Simulation summary

formula & space group & system & method & result \\
\hline
WMoS$_3$Se & Pm, #6 & - & rev-vdW-DF2 & hole mass (harmonic mean over directions) 0.781 m_e \\
Fe$_6$Co$_3$Pt$_4$Ni$_3$ & Cmmm, #65 & Ga substituting for Co (next to 8 Fe and 4 Pt), 1 in 6 & SevenNet-l3i5 (machine-learned potential) & substitution energy -0.69 eV \\
Ba$_3$SrCa$_2$O$_6$ & P$\bar{6}$2m, #189 & - & r2SCAN meta-GGA & energy of formation -2.85 eV/atom \\
Zn$_2$SnGeAs$_4$ & I$\bar{4}$, #82 & (100) surface plane, 5.7 Å film & HSEsol & electron affinity 4.74 eV \\